When rock-salt TiC (Fm-3m) (+0.75% uniaxial strain along [001]) is calculated with PET-MAD-S 1.6 (machine-learned potential) (remark: without LO-TO splitting), the highest phonon wavenumber at q = 0 (without LO–TO splitting) is 472 cm⁻¹.
When rock-salt HfN (-1% biaxial strain in the (111) plane) is calculated with r²SCAN, the ρph(300 K) in the ab plane is 14.86 micro-ohm cm, the c-axis electron-phonon resistivity at 300 K is 14.48 micro-ohm cm, the total EPC strength λ is 0.916 and the electronic mean free path ℓ at 300 K is 4.618 nm. In the lab, unstrained HfN (cubic, Fm-3m) shows a resistivity of 33 μΩ cm (298 K). In the lab, unstrained HfN (rock-salt, Fm-3m) shows a resistivity of 33 μΩ cm (bulk, approximate).
We ran GGA-PBEsol on ZrTaSi (Imma) and found that its longitudinal sound speed in the polycrystalline material is 5.450 km/s, its transverse wave speed cT in a polycrystalline solid is 3.020 km/s and its elastic Debye temperature θD is 386.2 K.
When CrSnS₂ (R3̄m, no. 166) is calculated with MACE-MPA-0 (machine-learned potential) (remark: not the ground state), the elastic stiffness coefficient c44 is 1.47 GPa, the Poisson's ratio νH in the Hill approximation is 0.407, the longitudinal sound speed in the polycrystalline material is 3.859 km/s, the transverse wave speed cT in a polycrystalline solid is 1.530 km/s and the elastic Debye temperature θD is 184.3 K.
When Ba2SrO3 (P-3m1) is calculated with r²SCAN, the bulk modulus B0 is 81 GPa.
We ran TPSS on Ba₂NbS₂Se₂ (I4/mmm, no. 139) and found that its volume per atom is 27.4 Å3/atom.
We ran r2SCAN+SOC on ordered Li₃As₀.₅Sb₀.₅ (P6̄m2, no. 187) and found that its average electron effective mass is 0.30 mₑ.
When TlGaF₄ (P4/mmm, no. 123) (on the lattice of CsGaF4) is calculated with HSE, the mean Tl-site bond distance (CN = 8) is 3.108 Å.
We ran M06-HF on AgInSnSe₄ (I4̄, no. 82) and found that its calculated band-gap energy is 6.53 eV. When AgInSnSe4 (tetragonal) is measured, the band gap is 0.94 eV.
We ran LDA on YAlN2 (P3m1) (+3% uniaxial strain along [1-100]) and found that its volume per atom is 13.9 Å3/atom.
When Cd₃PClI₂ (Pm, no. 6) is calculated with GGA-PBEsol, the volume per atom is 33.0 Å3/atom.
When ScZnGaGe (Pmmm, no. 47) is calculated with r²SCAN, the mass per unit volume is 6.256 g/cm^3, the nearest-neighbor distance averaged over all atoms is 2.819 Å, the a-axis lattice constant is 3.956 Å, the lattice constant b is 4.017 Å, the lattice constant c is 4.220 Å and the mean Ge-site bond distance (CN = 12) is 2.875 Å.
We ran SevenNet-0 (machine-learned potential) on YNbO₄ (P2₁/c, no. 14) and found that its modulus of rigidity (Hill average) is 71.30 GPa, its Young's modulus (Voigt–Reuss–Hill average) is 187.0 GPa, its Poisson's ratio νH in the Hill approximation is 0.311, its longitudinal sound speed in the polycrystalline material is 7.221 km/s, its transverse wave speed cT in a polycrystalline solid is 3.780 km/s and its elastic Debye temperature θD is 527.0 K.
When PtNiSi₄ (R3̄m, no. 166) is calculated with TPSS, the DOS near EF (about ±0.2 eV) is 0.318 states/eV per atom.
When MgBeSn₂As₄ (I4̄, no. 82) is calculated with PET-OMAD-S (machine-learned potential), the formation enthalpy is -0.20 eV/atom.
When GaTeS (Cmcm) (at 4.5 GPa) is calculated with GGA-PBEsol, the calculated band-gap energy is 0.00 eV.
When InGaTe (P3m1, no. 156) (-1% uniaxial strain along [0001]) is calculated with AM05, the calculated band-gap energy is 0.00 eV.
When LaPt₃ (Pm3̄m, no. 221) is calculated with r²SCAN (remark: doubtful), the average band velocity magnitude at EF is 4.541 10⁵ m/s.
We ran LDA on ordered CaZr₀.₅Ti₀.₅N₂ (P4mm, no. 99) and found that its calculated minimum direct energy gap is 0.921 eV.
We ran PET-MAD-S 1.6 (machine-learned potential) on LaYAgCu (P4mm, no. 99) and found that its bulk modulus B0 is 58 GPa.
When ZrGe2O6 (Cm) is calculated with r²SCAN, the mass per unit volume is 5.622 g/cm^3, the nearest-neighbor distance averaged over all atoms is 1.863 Å, the a-axis lattice constant is 9.528 Å, the lattice constant b is 3.594 Å, the lattice constant c is 6.594 Å and the interaxial angle β in the conventional cell is 119.5 deg.
When NiCu3Al2 (Cmmm) is calculated with optB88-vdW, the volume per atom is 12.6 Å3/atom.
When Cs2Na2Cd2Te3Se (C2) is calculated with LDA, the calculated minimum direct energy gap is 1.050 eV.
We ran HSE on TaRhCoZn (I-4m2) (at 20 GPa) and found that its lowest q = 0 optical phonon frequency ν_opt (minus sign if imaginary) is 170.2 cm⁻¹.